DFT results

the reaction Al(CH3)3* → Al(CH3)2* + CH3* on Al/Sc-terminated Al3Sc(111) precovered with 2.5 (MeCp) per nm², 2.03 nm² cell by harmonic transition-state theory on r2SCAN+rVV10//rev-vdW-DF2 (remark: the same calculation in rev-vdW-DF2 missed its lab check on clean surfaces' barriers; the surface itself rearranges; the layer rearranges into a higher form than its reference, and a lower one may exist; may include a further rebuilding of the surface; any barrier to entering the layer is left out) => log10 of the reactive uptake coefficient at 300 °C, excluding site blocking by the layer -4.4
the reaction N2H4* → NH2NH* + H* on Ir(111) precovered with 1.2 (EtCp) per nm², 1.61 nm² cell by harmonic transition-state theory on r2SCAN+rVV10//rev-vdW-DF2 (remark: the same calculation in rev-vdW-DF2 missed its lab check on clean surfaces' barriers; any barrier to entering the layer is left out) => log10 of the reactive uptake coefficient at 300 °C, excluding site blocking by the layer 0.0
elementary step HF* → F* + H* on the Si-terminated NbSi<sub>2</sub>(10-12) surface bearing 16.3 pre-adsorbed F per nm², 1.53 nm² surface supercell by harmonic transition-state theory on rev-vdW-DF2 (remark: this method missed its lab check on clean surfaces' barriers; the layer has a lower arrangement that the search missed; the barrier may be too high, as the path starts above the reactants' lowest state; the surface itself rearranges; the layer rearranges into a higher form than its reference, and a lower one may exist; may include a further rebuilding of the surface) => log10 of the reactive uptake coefficient at 300 °C, excluding site blocking by the layer -10.3
Mo((CH<sub>3</sub>)<sub>3</sub>CN)2Cl<sub>2</sub>* → Mo((CH<sub>3</sub>)<sub>3</sub>CN)2Cl* + Cl* on Mo(110) with 14.3 Al nm⁻² preadsorbed, 1.75 nm² surface supercell by harmonic transition-state theory on r2SCAN+rVV10//rev-vdW-DF2 (remark: the same calculation in rev-vdW-DF2 missed its lab check on clean surfaces' barriers; may be too fast, as any rise to the separated fragments isn't counted) => log10 of the reaction probability per incident gas molecule at 300 °C 0.0
the reaction SiH3CH3* → CH3* + SiH3* on Ru/Si-terminated CsCl-type RuSi(110) precovered with 13.4 O per nm², 0.97 nm² cell by harmonic transition-state theory on RPBE//rev-vdW-DF2 (remark: the layer has a lower arrangement that the search missed; the surface itself rearranges; counts from the reactant's rearranged layer; the top may be too high, as its layer is in a higher form than the reactant's; may include a further rebuilding of the surface) => log10 of the reactive uptake coefficient at 300 °C, excluding site blocking by the layer -46.9
reaction Ni(CO)4* → Ni(CO)3* + CO* on Ni-terminated δ-Ni2Si(100) (axes b < a < c) precovered with 22.9 Ni per nm², 1.05 nm² surface supercell by harmonic transition-state theory on optB88-vdW//rev-vdW-DF2 (remark: the same calculation in rev-vdW-DF2 missed its lab check on clean surfaces' barriers; may be too fast, as any rise to the separated fragments isn't counted) => log10 of the reaction probability per incident gas molecule at 300 °C 0.0
N<sub>2</sub>H<sub>4</sub>* → NH<sub>2</sub>NH* + H* on Cp-precovered Rh(111) (1.3 Cp/nm²), 1.57 nm² surface supercell by harmonic transition-state theory on rev-vdW-DF2 (remark: this method missed its lab check on clean surfaces' barriers; any barrier to entering the layer is left out) => log10 of the reactive uptake coefficient at 300 °C, excluding site blocking by the layer 0.0
reaction Ru(PhEt)(chd)* → Ru(cyclo[C(CH2CH2)CHCHCHCHCH])(chd)* + H* on Ru(10-15) precovered with 11.8 H per nm², 1.69 nm² cell, PhEt: ethylbenzene, chd: 1,3-cyclohexadiene by harmonic transition-state theory on rev-vdW-DF2 (remark: this method missed its lab check on clean surfaces' barriers; any barrier to entering the layer is left out; may be too fast, as any rise to the separated fragments isn't counted) => log10 of the reactive uptake coefficient at 300 °C, excluding site blocking by the layer 0.0
reaction Co(tmeda)Cl2* → CoCl2* + tmeda* on Si-terminated CoSi2(111) precovered with 6.1 I per nm², 1.49 nm² cell, tmeda: tetramethylethylenediamine by harmonic transition-state theory on optB88-vdW//rev-vdW-DF2 (remark: the same calculation in rev-vdW-DF2 missed its lab check on clean surfaces' barriers; the layer rearranges into a higher form than its reference, and a lower one may exist; the search may have missed a lower arrangement of the layer; getting through the layer probably has a higher barrier; may be too fast, as any rise to the separated fragments isn't counted) => log10 of the reactive uptake coefficient at 300 °C, excluding site blocking by the layer -6.0
the reaction WOF4* → WOF3* + F* on Si-terminated tetragonal WSi2(112) precovered with 18.5 W per nm², 1.24 nm² cell by harmonic transition-state theory on rev-vdW-DF2 (remark: this method missed its lab check on clean surfaces' barriers; the layer is metastable; only an estimate, as no saddle converged; may be too fast, as any rise to the separated fragments isn't counted) => log10 of the reaction probability per incident gas molecule at 300 °C 0.0
reaction MoH2Cp2* → MoHCp2* + H* on Si-terminated tetragonal MoSi2(112) precovered with 7.3 H per nm², 1.65 nm² surface supercell by harmonic transition-state theory on r2SCAN+rVV10//rev-vdW-DF2 (remark: the same calculation in rev-vdW-DF2 missed its lab check on clean surfaces' barriers; the surface itself rearranges; any barrier to entering the layer is left out; may be too fast, as any rise to the separated fragments isn't counted) => log10 of the reactive uptake coefficient at 300 °C, excluding site blocking by the layer 0.0
Al–CH<sub>3</sub>CH(CH<sub>2</sub>)CH<sub>3</sub> bond scission in surface-bound Al(CH<sub>3</sub>CH(CH<sub>2</sub>)CH<sub>3</sub>)3, yielding Al(CH<sub>3</sub>CH(CH<sub>2</sub>)CH<sub>3</sub>)2* and CH<sub>3</sub>CH(CH<sub>2</sub>)CH<sub>3</sub>*, on Al/Ni-terminated NiAl(110) with a coadsorbed CH<sub>2</sub>CHCH<sub>2</sub> layer of 1.8 per nm², 1.64 nm² surface supercell by harmonic transition-state theory on RPBE//rev-vdW-DF2 (remark: the barrier may be too high, as the path starts above the reactants' lowest state; the saddle has no imaginary mode on a rigid slab; the layer rearranges into a higher form than its reference, and a lower one may exist; any barrier to entering the layer is left out; may be too fast, as any rise to the separated fragments isn't counted) => log10 of the reactive uptake coefficient at 300 °C, excluding site blocking by the layer -19.8
Co(CH<sub>2</sub>CHCH<sub>2</sub>)(CO)<sub>3</sub>* → Co(CO)<sub>3</sub>* + CH<sub>2</sub>CHCH<sub>2</sub>* on Cl-precovered (6.4 nm⁻²) Co/Si-terminated CoSi(100), 1.56 nm² surface supercell by harmonic transition-state theory on RPBE//rev-vdW-DF2 (remark: the surface itself rearranges; the layer rearranges into a higher form than its reference, and a lower one may exist; only an estimate, as no saddle converged; may be too fast, as any rise to the separated fragments isn't counted) => log10 of the reactive uptake coefficient at 300 °C, excluding site blocking by the layer -42.3
bond scission in Al(C<sub>2</sub>H<sub>5</sub>)<sub>3</sub>* to give Al(C<sub>2</sub>H<sub>5</sub>)<sub>2</sub>* and C<sub>2</sub>H<sub>5</sub>* on the RhAl(110) slab terminated by Al and Rh and precovered with rhodium at 15.8 atoms/nm², 1.01 nm² surface supercell by harmonic transition-state theory on RPBE//rev-vdW-DF2 (remark: may be too fast, as any rise to the separated fragments isn't counted) => log10 of the reaction probability per incident gas molecule at 300 °C 0.0